compound	case	method	remark	energy relative to the polar o-phase (Pca2_1) film [meV per formula unit]
orthorhombic antipolar HfO2 (space group No. 61, Pbca) containing scandium on 6.25% of its cation sites and charge-balancing oxygen vacancies on 1.56% of its O sites	clamped to the polar phase's (111) plane at -3% biaxial strain, in its own lowest orientation, one quasi-random Hf30Sc2O63 cell	r²SCAN+rVV10	not checked against measurements	-29.9
monoclinic (P21/c) HfO2 with La on 6.25% of the cation sites and compensating vacancies on 1.56% of the O sites	clamped to the polar phase's (001) plane at +1% biaxial strain, in its own lowest orientation, one quasi-random Hf30La2O63 cell	LDA	not checked against measurements	-22.6
Ce-doped tetragonal ZrO2 (P42/nmc) with 12.5% of the cation sites substituted	clamped to the polar phase's (001) plane at -2% biaxial strain, in its own lowest orientation, one quasi-random Zr28Ce4O64 cell	LDA	the same calculation in r2SCAN+rVV10 missed its lab check	-34.0
antipolar o-HfO2 (Pbca) with uncompensated V_O on 1.56% of O sites	clamped to the polar phase's (001) plane at 0% biaxial strain, in its own lowest orientation, Hf32O63 cell	r²SCAN+rVV10	not checked against measurements	-19.4
P42/nmc tetragonal Hf0.5Zr0.5O2, Be on 3.12% of cation sites, compensating O vacancies on 1.56% of O sites	clamped to the polar phase's (001) plane at 0% biaxial strain, in its own lowest orientation, one quasi-random Zr16Hf15BeO63 cell	r²SCAN+rVV10	this method missed its lab check; the tetragonal cell is distorted, and is tetragonal only on average	20.3
orthorhombic antipolar ZrO2 (space group No. 61, Pbca) containing zinc on 3.12% of its cation sites and charge-balancing oxygen vacancies on 1.56% of its O sites	clamped to the polar phase's (001) plane at 0% biaxial strain, in its own lowest orientation, one quasi-random Zr31ZnO63 cell	LDA	not checked against measurements	-8.2
Be-substituted polar orthorhombic ZrO2 with Be on 3.12% of cation sites and 1.56% of the O sites vacant to compensate it	clamped to the polar phase's (111) plane at 0% biaxial strain, in its own lowest orientation, one quasi-random Zr31BeO63 cell	r²SCAN	not checked against measurements	0.0
Mg-substituted polar orthorhombic ZrO2 with Mg on 6.25% of cation sites and 3.12% of the O sites vacant to compensate it	clamped to the polar phase's (001) plane at 0% biaxial strain, in its own lowest orientation, one quasi-random Zr30Mg2O62 cell	PBEsol	not checked against measurements; the polar phase is strongly distorted; the best-oriented polar phase is strongly distorted	-2.1
tetragonal (P42/nmc) HfO2 with Be on 3.12% of the cation sites and compensating vacancies on 1.56% of the O sites	clamped to the polar phase's (111) plane at 0% biaxial strain, in its own lowest orientation, one quasi-random Hf31BeO63 cell	LDA	the same calculation in r2SCAN+rVV10 missed its lab check; the tetragonal cell is distorted, and is tetragonal only on average	20.6
antipolar Pbca phase of ZrO2 with 12.5% Ti substitution on the cation sublattice	clamped to the polar phase's (001) plane at -2% biaxial strain, in its own lowest orientation, one quasi-random Zr28Ti4O64 cell	HSE06 on r²SCAN+rVV10 geometries	not checked against measurements	-14.6
monoclinic P21/c phase of Hf0.5Zr0.5O2 with 3.12% uncompensated vacancies on the O sublattice	clamped to the polar phase's (001) plane at -2% biaxial strain, in its own lowest orientation, one quasi-random Hf16Zr16O62 cell	HSE06 on r²SCAN+rVV10 geometries	not checked against measurements	-43.2
orthorhombic antipolar HfO2 (space group No. 61, Pbca) containing magnesium on 6.25% of its cation sites and charge-balancing oxygen vacancies on 3.12% of its O sites	clamped to the polar phase's (111) plane at 0% biaxial strain, in its own lowest orientation, one quasi-random Hf30Mg2O62 cell	r²SCAN	not checked against measurements	-7.7
antipolar orthorhombic (Pbca) Hf0.5Zr0.5O2 with uncompensated vacancies on 1.56% of the O sites	clamped to the polar phase's (111) plane at +2% biaxial strain, in its own lowest orientation, one quasi-random Hf16Zr16O63 cell	r²SCAN+rVV10	not checked against measurements	-8.6
orthorhombic antipolar HfO2 (space group No. 61, Pbca) containing gadolinium on 6.25% of its cation sites and charge-balancing oxygen vacancies on 1.56% of its O sites	clamped to the polar phase's (001) plane at +1% biaxial strain, in its own lowest orientation, one quasi-random Hf30Gd2O63 cell	HSE06 on r²SCAN+rVV10 geometries	not checked against measurements	-9.9
monoclinic P21/c Hf0.5Zr0.5O2 doped with 6.25% Ce on the cation sites	clamped to the polar phase's (001) plane at +3% biaxial strain, in its own lowest orientation, one quasi-random Hf15Zr15Ce2O64 cell	LDA	not checked against measurements	-97.2
polar orthorhombic Hf0.5Zr0.5O2 (space group Pca2₁)	clamped to the polar phase's (011) plane at +2% biaxial strain, in its own lowest orientation, one quasi-random Hf16Zr16O64 cell	PBEsol	not checked against measurements	0.0
Al-substituted m-phase ZrO2 (P21/c) with an Al cation fraction of 12.5% and a compensating O-vacancy fraction of 3.12%	clamped to the polar phase's (001) plane at -2% biaxial strain, in its own lowest orientation, one quasi-random Zr28Al4O62 cell	HSE06 on r²SCAN+rVV10 geometries	not checked against measurements; the polar phase is strongly distorted	-39.9
Sr-substituted m-phase Hf0.5Zr0.5O2 (P21/c) with a Sr cation fraction of 3.12% and a compensating O-vacancy fraction of 1.56%	clamped to the polar phase's (001) plane at +2% biaxial strain, in its own lowest orientation, one quasi-random Zr16Hf15SrO63 cell	HSE06 on r²SCAN+rVV10 geometries	not checked against measurements	-81.6
orthorhombic antipolar Hf0.5Zr0.5O2 (space group No. 61, Pbca) containing barium on 3.12% of its cation sites and charge-balancing oxygen vacancies on 1.56% of its O sites	clamped to the polar phase's (001) plane at -2% biaxial strain, in its own lowest orientation, one quasi-random Zr16Hf15BaO63 cell	HSE06 on r²SCAN+rVV10 geometries	not checked against measurements	-45.6
monoclinic P21/c HfO2 doped with 12.5% Ce on the cation sites	clamped to the polar phase's (111) plane at +2% biaxial strain, in its own lowest orientation, one quasi-random Hf28Ce4O64 cell	LDA	not checked against measurements	4.7
monoclinic P21/c HfO2 doped with 6.25% Sn on the cation sites	clamped to the polar phase's (111) plane at +2% biaxial strain, in its own lowest orientation, one quasi-random Hf30Sn2O64 cell	r²SCAN+rVV10	not checked against measurements	-7.8
Y-substituted polar orthorhombic Hf0.5Zr0.5O2 with Y on 12.5% of cation sites and 3.12% of the O sites vacant to compensate it	clamped to the polar phase's (111) plane at -2% biaxial strain, in its own lowest orientation, one quasi-random Hf14Zr14Y4O62 cell	LDA	not checked against measurements	-0.4
P42/nmc tetragonal HfO2, Ca on 6.25% of cation sites, compensating O vacancies on 3.12% of O sites	clamped to the polar phase's (111) plane at 0% biaxial strain, in its own lowest orientation, one quasi-random Hf30Ca2O62 cell	r²SCAN	the same calculation in r2SCAN+rVV10 missed its lab check; the tetragonal cell is distorted, and is tetragonal only on average	-8.7
La-substituted polar orthorhombic ZrO2 with La on 6.25% of cation sites and 1.56% of the O sites vacant to compensate it	clamped to the polar phase's (111) plane at -1% biaxial strain, in its own lowest orientation, one quasi-random Zr30La2O63 cell	r²SCAN+rVV10	not checked against measurements	0.0
Ga-substituted polar orthorhombic ZrO2 with Ga on 6.25% of cation sites and 1.56% of the O sites vacant to compensate it	clamped to the polar phase's (111) plane at +2% biaxial strain, in its own lowest orientation, one quasi-random Zr30Ga2O63 cell	PBEsol	not checked against measurements	0.0
antipolar orthorhombic Pbca ZrO2	clamped to the polar phase's (011) plane at 0% biaxial strain, in its own lowest orientation	LDA	not checked against measurements	-12.9
P42/nmc tetragonal ZrO2, Sr on 6.25% of cation sites, compensating O vacancies on 3.12% of O sites	clamped to the polar phase's (001) plane at 0% biaxial strain, in its own lowest orientation, one quasi-random Zr30Sr2O62 cell	PBEsol	the same calculation in r2SCAN+rVV10 missed its lab check; the tetragonal cell is distorted, and is tetragonal only on average	-2.6
polar Pca2₁ phase of HfO2 with 6.25 cat.% La and 6.25 cat.% Nb	clamped to the polar phase's (001) plane at 0% biaxial strain, in its own lowest orientation, one quasi-random Hf28La2Nb2O64 cell	HSE06 on r²SCAN+rVV10 geometries	not checked against measurements	0.0
Lu-substituted polar orthorhombic Hf0.5Zr0.5O2 with Lu on 6.25% of cation sites and 1.56% of the O sites vacant to compensate it	clamped to the polar phase's (111) plane at 0% biaxial strain, in its own lowest orientation, one quasi-random Hf15Zr15Lu2O63 cell	HSE06 on r²SCAN+rVV10 geometries	not checked against measurements	0.0
antipolar orthorhombic (Pbca) Hf0.5Zr0.5O2 with N on 3.12% of the anion sites and compensating vacancies on 1.56% of the O sites	clamped to the polar phase's (001) plane at 0% biaxial strain, in its own lowest orientation, one quasi-random Hf16Zr16O61N2 cell	HSE06 on r²SCAN+rVV10 geometries	not checked against measurements	-6.9
tetragonal (P42/nmc) ZrO2 with N on 3.12% of the anion sites and compensating vacancies on 1.56% of the O sites	clamped to the polar phase's (111) plane at +2% biaxial strain, in its own lowest orientation, Zr32O61N2 cell	r²SCAN	the same calculation in r2SCAN+rVV10 missed its lab check; the tetragonal cell is distorted, and is tetragonal only on average	2.1
Y-substituted m-phase HfO2 (P21/c) with an Y cation fraction of 6.25% and a compensating O-vacancy fraction of 1.56%	clamped to the polar phase's (111) plane at +1% biaxial strain, in its own lowest orientation, one quasi-random Hf30Y2O63 cell	LDA	not checked against measurements	29.0